Computed values

According to PET-MAD-S 1.6+D3(BJ) (machine-learned potential), zinc-blende indium antimonide has an estimated Vickers hardness (empirical correlation) of 3.202 GPa, an aggregate compressional wave velocity VP of 3.592 km/s, a polycrystalline shear wave velocity of 1.927 km/s and a Debye characteristic temperature from elastic data of 197.0 K. Measurements on it find a Knoop hardness of 2.2 GPa, a longitudinal speed of sound of 3.59 km/s (293 K), a transverse speed of sound of 1.91 km/s (293 K) and a Debye temperature of 202 K.